{"formula": "monoclinic Pb4Mg2S3Se3", "sg": "Cm, No. 8", "xc": "MACE-MPA-0 (machine-learned potential)", "V/N [Å^3/atom]": 25.5}